DFT results

| formula | symmetry | system | method | remark | result |
|---|---|---|---|---|---|
| β-Si₃N₄(0001) with mixed NH₂ (6.0 per nm²) and NH (6.0 per nm²) termination | - | reaction N-H* + Hf(NEt2)4 → N-Hf(NEt2)3* + HNEt2 (first ligand exchange), surface supercell of 1.50 nm² | transition-state theory on ωB97M-V//r2SCAN+rVV10 | r2SCAN+rVV10 missed its lab check on barriers | log10 k (s⁻¹) for barrier crossing from the adsorbed state, 100 °C -2.5; log10 k (s⁻¹) for barrier crossing from the adsorbed state, 200 °C 0.6; log10 k (s⁻¹) for barrier crossing from the adsorbed state, 300 °C 2.7; log10 k (s⁻¹) for barrier crossing from the adsorbed state, 400 °C 4.2 |
| surface decomposition of NbH₃* to NbH₂* + H* on the Si termination of NbSi₂(101̄2) | - | - | RPBE//rev-vdW-DF2 | the surface itself rearranges; no saddle, and the path may rise further | energy barrier of the proposed pathway from the adsorbed reactant 0.08 eV |
| gaseous COI2 | - | name: diiodooxocarbon | CCSD(T)//ωB97X-D3(BJ) | - | vertical ionization energy 9.65 eV; adiabatic ionization potential 9.55 eV |
| Si(111) covered by 1 ML F (one per top Si atom) | - | etch step (*Si)3SiF + Cl(g) → (*Si)2SiClF + *Si• (Cl• breaking the Si-Si back bond), cell area 1.15 nm² | HSE06-D3(BJ)//r2SCAN+rVV10 | this method missed its lab check on barriers; a barrierless path may exist; its electronic state is in doubt; semilocal DFT tends to lower or remove radicals' barriers; the saddle may be that of another motion | activation barrier from an intermediate 0.30 eV; E_a,reverse relative to an intermediate 0.52 eV; overall barrier (largest rise from any state to a later one) 0.38 eV |
| double-layer WSSe with AbA BcB stacking order and S-terminated outer surfaces (planes S, W, Se, Se, W, S) | - | stacking sequence read from the bottom up, capital letters denote anions | LDA | not checked against measurements | E_VBM − E_vac (top side) -5.916 eV; conduction band minimum relative to the top vacuum level -4.493 eV |
| Σ19 [11̄0] symmetric tilt GB with boundary plane (331) in BCC Nb | - | - | GGA-PBEsol | the same calculation in r2SCAN missed its lab check; may depend on the cell's size | interfacial energy of the grain boundary 1.230 J/m² |
| bare (111) face of platinum | - | reaction Si(nPr)(OMe)3 → Si(nPr)(OMe)2* + OMe* (Si(nPr)(OMe)3 = trimethoxy(propyl)silane), supercell area of 1.07 nm² | r2SCAN+rVV10 | this method missed its lab check on barriers; its electronic state is in doubt | activation energy from the adsorbed state 0.72 eV; transition-state energy referenced to the reactants at infinite separation -0.77 eV |
| free-standing (100)-cut membrane of rutile-structured TiO₂ (P42/mnm) comprising 5 cationic layers | - | before adsorption | r2SCAN+rVV10 | not checked against measurements; the k-mesh can miss a band edge | E_ea relative to the bulk conduction-band edge (mean of both sides) 5.50 eV |
| amorphous In-Ga-Zn oxide (In:Ga:Zn = 2:1:2) | - | Ga atom (neighbours O at 1.83, 1.86, 1.86 and 1.86 Å; nearest metal Zn at 3.02 Å), defect-free, quenched sample 2 | r2SCAN ΔSCF | not checked against measurements; a learned potential made the glass | Ga 2p chemical shift in binding energy, referenced to the average of all Ga sites in the defect-free film -0.01 eV |
| gas-phase dissociative electron attachment e⁻ + Mn(MeCp)(CO)3 → Mn(CO)3 + MeCp⁻ | - | - | r2SCAN-D4//ωB97X-D3(BJ) | not checked against measurements; the double hybrid and the other functionals disagree | thermochemical threshold E_th(0 K) 3.30 eV |
| gas-phase reaction Ta(N(CH3)2)5 → TaH(N(CH3)2)4 + CH3NCH2 | - | - | ωB97M(2)//PBE0-D3(BJ) | the same calculation in ωB97M-V missed its lab check on main-group barriers; the saddle lies below the separated products | single-step activation enthalpy at 298 K 152.0 kJ mol⁻¹ |
| gaseous CrMe2⁺ | - | sextet, rearranged, cation of: dimethylchromium | ωB97X-D3(BJ) | - | Hirshfeld atomic charge of Cr 0.75 e; integrated spin density on the Cr atom (Hirshfeld partitioning) 4.86 |
| bulk diffusion of Cl in Cu | - | - | RPBE | the same calculation in r2SCAN missed its lab check | E(substitutional Cl) − E(most stable Cl state there) 0.00 eV; energy difference between the substitutional Cl–vacancy pair on Cu sites and the most stable state of Cl there 0.24 eV |
| Sc-substituted wurtzite AlN (16.7% cation-site substitution) | - | (0001) film, equibiaxial strain -2%, one SQS realization, cell contents Al₄₀Sc₈N₄₈ | GGA-PBEsol | not checked against measurements | static dielectric tensor component ε_11 = ε_22 at constant strain (3 ∥ c) 8.92; static dielectric constant along c at fixed strain 10.81 |
| N on O's site in amorphous Ga-Zn oxide (Ga:Zn = 1:2) | - | at an O site originally bonded to Ga at 1.86 Å, Ga at 1.87 Å, Zn at 2.00 Å, Fermi level at the conduction band minimum, against ½N2 and ½O2 | r²SCAN | a learned potential made the glass; not checked against measurements, and a related check on crystals missed; one site in one model | formation energy in charge state +1 5.47 eV; formation energy in charge state -1 3.50 eV |
| isolated H⁰–Xe⁰ atom pair | - | lowest-lying state found, central collision (b = 0), energy in the centre-of-mass frame | scalar-relativistic ωB97M-V | not checked against measurements | classical turning point at 1000 eV 0.2115 Å; classical turning point at 3000 eV 0.1126 Å |
| the gas-phase ligand exchange NiCp2 + AlCl3 → NiCpCl + AlCpCl2 | - | - | ωB97M-V//ωB97X-D3(BJ) | not checked against measurements | enthalpy of the transition state at 298 K relative to the separated reactants for step 1 of 2 on the triplet pathway -27.7 kJ mol⁻¹ |
| tantalum nitride | No. 189 | Oᵢ diffusion, via kick-out of N by O, at the rate-limiting saddle point for 3D diffusion, O coordinated by 4 Ta and 2 N, host N off-lattice | r²SCAN | - | QTAIM atomic charge q(O) -1.27 e; volume of the O atom's Bader basin 8.9 Å³ |
| rock-salt MgO with 3 Be for Mg in 16 formula units | - | one quasi-random cell, stress-free, space group P1, pseudocubic axes a ≤ b ≤ c | PBEsol on r2SCAN+rVV10 geometries | not checked against measurements | average Born effective charge of Mg along the a axis 1.97 e; mean Born effective charge Z*_bb of Mg 1.97 e; average dynamical effective charge of magnesium in the c direction 1.97 e; average Born effective charge of Be along the a axis 1.90 e; mean Born effective charge Z*_bb of Be 1.98 e; average dynamical effective charge of beryllium in the c direction 1.85 e |
| tetragonal (P42/nmc) ZrO2 with La on 6.25% of the cation sites, Al on 6.25% of the cation sites and compensating vacancies on 3.12% of the O sites | - | stress-free, one quasi-random Zr28La2Al2O62 cell | HSE06 on r2SCAN+rVV10 geometries | the same calculation in r2SCAN+rVV10 missed its lab check; the polar phase is strongly distorted; the tetragonal cell is distorted, and is tetragonal only on average | E − E_Pca2_1 -45.7 meV per formula unit |
| amorphous SiO2 with 4.1 OH per nm² | - | reaction OH* + CF3COOH → O2CCF3* + H2O (surface group's replacement), 1.45 nm² cell | r2SCAN+rVV10 | not checked against measurements; one patch of a glass that a learned potential made | activation barrier relative to the adsorbed state 1.10 eV; apparent barrier referenced to separated reactants 0.07 eV; reverse barrier from the adsorbed products 0.55 eV |
| reaction Ir(cyclo[CCHCHCHCH])* → Ir* + cyclo[CCHCHCHCH]* on Si-terminated IrSi(011) (axes b < a < c) | - | - | r2SCAN+rVV10//rev-vdW-DF2 | the same calculation in rev-vdW-DF2 missed its lab check; the saddle has no imaginary mode on a rigid slab | E_a from the adsorbed reactant 1.79 eV |
| NO surface species on an WSi₂(112) slab (tetragonal, Si-terminated) | - | - | r2SCAN+rVV10//rev-vdW-DF2 | the same calculation in rev-vdW-DF2 missed its lab check on binding energies; the surface itself rearranges | Gibbs free energy change on adsorption (harmonic) at 200 °C and 10 Pa -1.44 eV; Gibbs free energy change on adsorption (harmonic) at 300 °C and 10 Pa -1.18 eV; Gibbs free energy change on adsorption (harmonic) at 400 °C and 10 Pa -0.92 eV |
| a-In–Ga–Zn–O with cation ratio In:Ga:Zn = 1:4:1 | - | Ga atom (neighbours O at 1.79, 1.85, 1.87 and 2.00 Å; nearest metal Ga at 2.91 Å; 3.93 Å from the defect) at an O vacancy (charge +1; the missing O was bonded to 3 Ga; nearest metals Ga at 1.7 Å, Ga at 1.9 Å, Ga at 2.6 Å, Zn at 3.4 Å and Ga at 3.4 Å) | LAK on r2SCAN geometries | not checked against measurements; a learned potential made the glass; the isotropic part lacks core polarization; this form is never the stable one in HSE06 | isotropic hyperfine parameter for ⁶⁹Ga -31.0 MHz; smallest-magnitude principal value of the ⁶⁹Ga hyperfine tensor -30.4 MHz; principal value of A(⁶⁹Ga) with the second-largest magnitude -30.9 MHz; gallium-69 principal hyperfine parameter A of largest magnitude -31.8 MHz |